crystal & space group & case & theory & remark & surface energy γ [J/m^2] \\
\hline
monoclinic Ba₂CaAg₂S₄(010) slab & C2/m & 6.1-Å-thick slab & SOGGA & doubtful: it includes the strain energy of another functional's geometry & 0.96 \\
Mg3Y3Pd2Au & P-62m & (10-10) surface, 6.4 Å film & mBEEF & doubtful: it includes the strain energy of another functional's geometry & 1.19 \\